Simulation summary

An O atom (bonded to 2 In and 1 Ga; 3.60 Å from the defect) at an O vacancy (charge 0; the missing O was bonded to 2 In and 2 Ga; nearest metals Ga at 1.5 Å, In at 1.9 Å, In at 2.3 Å, Ga at 2.5 Å and Ga at 3.4 Å) in amorphous ternary oxide containing indium and gallium in a mole ratio of 1 to 2 was studied in r²SCAN (remark: not checked against measurements; a learned potential made the glass; with the core hole its sign may differ), where its initial-state ΔBE(O 1s) vs. the O mean in the defect-free film equals -0.40 eV and its defect-induced initial-state shift in the O 1s binding energy of the same atom equals 0.18 eV. An O atom (bonded to 4 In; 3.50 Å from the defect) at interstitial H (charge -1; as a hydroxyl; nearest metals Zn at 2.4 Å, In at 2.4 Å, In at 2.8 Å, Zn at 3.0 Å and In at 3.0 Å) in amorphous ternary oxide containing indium and zinc in a mole ratio of 1 to 2 was studied in r²SCAN (remark: not checked against measurements; a learned potential made the glass; it may ionize in a larger cell; metals trap two of the electrons, and in HSE06 such forms are almost never as stable as charge +1; without the cell's charged background, about 0.2 eV higher per unit of positive charge; with the core hole its sign may differ), where its initial-state ΔBE(O 1s) vs. the O mean in the defect-free film equals 0.34 eV and its defect-induced initial-state shift in the O 1s binding energy of the same atom equals -0.09 eV. An O atom (bonded to 2 In and 1 Ga; 2.79 Å from the defect) at interstitial H (charge -1; as H on metal; nearest metals In at 1.8 Å, Zn at 2.3 Å, In at 2.8 Å, Zn at 3.0 Å and Zn at 3.1 Å) in amorphous oxide with a metal composition of In:Ga:Zn = 4:2:3 was studied in r²SCAN (remark: not checked against measurements; a learned potential made the glass; usually not the lowest form at this charge; without the cell's charged background, about 0.2 eV higher per unit of positive charge; with the core hole its sign may differ), where its initial-state ΔBE(O 1s) vs. the O mean in the defect-free film equals -0.11 eV and its defect-induced initial-state shift in the O 1s binding energy of the same atom equals 0.10 eV. Within r²SCAN, an O atom (bonded to 1 In and 2 Ga; 3.03 Å from the defect) at an O vacancy holding two H (charge +2; as one H on metal and a hydroxyl; the missing O was bonded to 1 In and 2 Ga; nearest metals Ga at 1.6 Å, In at 2.1 Å, Ga at 2.7 Å, Ga at 3.0 Å and In at 3.2 Å) in amorphous ternary oxide containing indium and gallium in a mole ratio of 1 to 1 (remark: not checked against measurements; a learned potential made the glass; without the cell's charged background, about 0.2 eV higher per unit of positive charge; with the core hole its sign may differ) is found to have an initial-state ΔBE(O 1s) vs. the O mean in the defect-free film of 0.17 eV and a defect-induced initial-state shift in the O 1s binding energy of the same atom of 0.01 eV. Within r²SCAN, an O atom (bonded to 1 In and 2 Ga; 3.51 Å from the defect) at an O vacancy holding one H (charge -1; as H on metal; the missing O was bonded to 1 In and 2 Ga; nearest metals Ga at 1.9 Å, In at 2.5 Å, Ga at 2.7 Å, In at 3.0 Å and In at 3.6 Å) in amorphous In-Ga-Zn oxide (In:Ga:Zn = 1:2:1) (remark: not checked against measurements; a learned potential made the glass; metals trap two of the electrons, and in HSE06 such forms are almost never as stable as charge +1; includes a lasting rearrangement of the glass; without the cell's charged background, about 0.2 eV higher per unit of positive charge; with the core hole its sign may differ) is found to have an initial-state ΔBE(O 1s) vs. the O mean in the defect-free film of 0.19 eV and a defect-induced initial-state shift in the O 1s binding energy of the same atom of -0.02 eV. An O atom (bonded to 3 In and 1 Zn; 3.14 Å from the defect) at interstitial H (charge -1; as a hydroxyl; nearest metals In at 2.6 Å, Zn at 2.7 Å, In at 2.7 Å, In at 2.7 Å and Zn at 2.8 Å) in amorphous ternary oxide containing indium and zinc in a mole ratio of 2 to 1 was studied in r²SCAN (remark: not checked against measurements; a learned potential made the glass; it may ionize in a larger cell; metals trap two of the electrons, and in HSE06 such forms are almost never as stable as charge +1; without the cell's charged background, about 0.2 eV higher per unit of positive charge; with the core hole its sign may differ), where its initial-state ΔBE(O 1s) vs. the O mean in the defect-free film equals -0.20 eV and its defect-induced initial-state shift in the O 1s binding energy of the same atom equals -0.03 eV. Within r²SCAN, an O atom (bonded to 3 In and 1 Ga; 2.58 Å from the defect) at an O vacancy holding two H (charge 0; as two H on metals; the missing O was bonded to 3 In and 1 Ga; nearest metals Ga at 1.9 Å, In at 2.2 Å, In at 2.3 Å, In at 2.5 Å and In at 3.4 Å) in amorphous In-Ga oxide (In:Ga = 2:1) (remark: not checked against measurements; a learned potential made the glass; with the core hole its sign may differ) is found to have an initial-state ΔBE(O 1s) vs. the O mean in the defect-free film of 0.43 eV and a defect-induced initial-state shift in the O 1s binding energy of the same atom of 0.04 eV. Within r²SCAN, an O atom (bonded to 3 In; to 3 In and 1 Zn without the defect; 3.59 Å from the defect) at interstitial H (charge -1; as a hydroxyl; nearest metals Zn at 2.3 Å, Ga at 2.5 Å, In at 2.7 Å, In at 2.7 Å and In at 2.7 Å) in amorphous oxide with a metal composition of In:Ga:Zn = 3:2:1 (remark: not checked against measurements; a learned potential made the glass; it may ionize in a larger cell; metals trap two of the electrons, and in HSE06 such forms are almost never as stable as charge +1; includes a lasting rearrangement of the glass; without the cell's charged background, about 0.2 eV higher per unit of positive charge; with the core hole its sign may differ) is found to have an initial-state ΔBE(O 1s) vs. the O mean in the defect-free film of -0.91 eV and a defect-induced initial-state shift in the O 1s binding energy of the same atom of -0.75 eV. Within r²SCAN, an O atom (bonded to 1 In, 1 Ga and 1 Zn; 3.47 Å from the defect) at an O vacancy holding one H (charge -1; as H on metal; the missing O was bonded to 2 In and 2 Zn; nearest metals In at 2.0 Å, Zn at 2.0 Å, In at 2.5 Å, Zn at 2.8 Å and Ga at 3.6 Å) in amorphous InGaZnO4 (remark: not checked against measurements; a learned potential made the glass; it may ionize in a larger cell; metals trap two of the electrons, and in HSE06 such forms are almost never as stable as charge +1; without the cell's charged background, about 0.2 eV higher per unit of positive charge; with the core hole its sign may differ) is found to have an initial-state ΔBE(O 1s) vs. the O mean in the defect-free film of -0.14 eV and a defect-induced initial-state shift in the O 1s binding energy of the same atom of 0.10 eV. Within r²SCAN, an O atom (bonded to 4 Zn; 3.21 Å from the defect) (the higher in shift of 2 such) at an O vacancy (charge 0; the missing O was bonded to 4 Zn; nearest metals Zn at 1.7 Å, Zn at 1.9 Å, Zn at 2.1 Å, Zn at 2.8 Å and Zn at 2.9 Å) in amorphous ternary oxide containing indium and zinc in a mole ratio of 1 to 5 (remark: not checked against measurements; a learned potential made the glass; it may ionize in a larger cell; with the core hole its sign may differ) is found to have an initial-state ΔBE(O 1s) vs. the O mean in the defect-free film of 0.04 eV and a defect-induced initial-state shift in the O 1s binding energy of the same atom of -0.05 eV. Within r²SCAN, an O atom (bonded to 3 Zn; 3.35 Å from the defect) at an O vacancy (charge +2; the missing O was bonded to 2 Ga and 2 Zn; nearest metals Ga at 1.8 Å, Ga at 2.4 Å, Zn at 2.5 Å, Zn at 2.8 Å and Zn at 2.8 Å) in amorphous ternary oxide containing gallium and zinc in a mole ratio of 1 to 1 (remark: not checked against measurements; a learned potential made the glass; includes a lasting rearrangement of the glass; without the cell's charged background, about 0.2 eV higher per unit of positive charge; with the core hole its sign may differ) is found to have an initial-state ΔBE(O 1s) vs. the O mean in the defect-free film of -0.74 eV and a defect-induced initial-state shift in the O 1s binding energy of the same atom of 0.34 eV. An O atom (bonded to 2 In, 1 Ga and 1 Zn; 3.23 Å from the defect) at an O vacancy (charge +2; the missing O was bonded to 1 In and 2 Zn; nearest metals In at 2.1 Å, Zn at 2.3 Å, Zn at 3.0 Å, Ga at 3.3 Å and Zn at 3.4 Å) in amorphous oxide with a metal composition of In:Ga:Zn = 1:3:6 was studied in r²SCAN (remark: not checked against measurements; a learned potential made the glass; without the cell's charged background, about 0.2 eV higher per unit of positive charge; with the core hole its sign may differ), where its initial-state ΔBE(O 1s) vs. the O mean in the defect-free film equals 0.85 eV and its defect-induced initial-state shift in the O 1s binding energy of the same atom equals 0.20 eV. An O atom (bonded to 4 In; to 3 In without the defect; 2.82 Å from the defect) at interstitial H (charge -1; as H on metal; nearest metals Zn at 1.7 Å, In at 2.3 Å, In at 2.4 Å, In at 2.5 Å and In at 3.0 Å) in amorphous oxide with a metal composition of In:Ga:Zn = 4:1:1 was studied in r²SCAN (remark: not checked against measurements; a learned potential made the glass; usually not the lowest form at this charge; includes a lasting rearrangement of the glass; without the cell's charged background, about 0.2 eV higher per unit of positive charge; with the core hole its sign may differ), where its initial-state ΔBE(O 1s) vs. the O mean in the defect-free film equals -0.09 eV and its defect-induced initial-state shift in the O 1s binding energy of the same atom equals 0.53 eV. An O atom (bonded to 1 In and 3 Zn; 3.11 Å from the defect) at an O vacancy holding one H (charge -1; as H on metal; the missing O was bonded to 4 Zn; nearest metals Zn at 1.9 Å, Zn at 2.1 Å, Zn at 2.1 Å, Zn at 2.8 Å and Zn at 3.0 Å) in amorphous In-Ga-Zn oxide (In:Ga:Zn = 1:1:4) was studied in r²SCAN (remark: not checked against measurements; a learned potential made the glass; it may ionize in a larger cell; metals trap two of the electrons, and in HSE06 such forms are almost never as stable as charge +1; without the cell's charged background, about 0.2 eV higher per unit of positive charge; with the core hole its sign may differ), where its initial-state ΔBE(O 1s) vs. the O mean in the defect-free film equals 0.23 eV and its defect-induced initial-state shift in the O 1s binding energy of the same atom equals 0.04 eV. Within r²SCAN, an O atom (bonded to 3 Ga; 2.41 Å from the defect) at interstitial H (charge -1; as H on metal; nearest metals Ga at 1.6 Å, Ga at 2.0 Å, Ga at 2.7 Å, Ga at 2.8 Å and Ga at 3.2 Å) in Ga2O3 (amorphous) (remark: not checked against measurements; a learned potential made the glass; usually not the lowest form at this charge; without the cell's charged background, about 0.2 eV higher per unit of positive charge; with the core hole its sign may differ) is found to have an initial-state ΔBE(O 1s) vs. the O mean in the defect-free film of -0.03 eV and a defect-induced initial-state shift in the O 1s binding energy of the same atom of -0.29 eV. Within r²SCAN, an O atom (bonded to 2 In and 1 Zn; to 2 In, 1 Ga and 1 Zn without the defect; 3.92 Å from the defect) at interstitial H (charge -1; as a hydroxyl; nearest metals Ga at 2.3 Å, Zn at 2.4 Å, Zn at 2.5 Å, Zn at 2.5 Å and In at 3.1 Å) in amorphous oxide with a metal composition of In:Ga:Zn = 1:1:2 (remark: not checked against measurements; a learned potential made the glass; it may ionize in a larger cell; metals trap two of the electrons, and in HSE06 such forms are almost never as stable as charge +1; without the cell's charged background, about 0.2 eV higher per unit of positive charge; with the core hole its sign may differ) is found to have an initial-state ΔBE(O 1s) vs. the O mean in the defect-free film of -0.33 eV and a defect-induced initial-state shift in the O 1s binding energy of the same atom of -0.30 eV.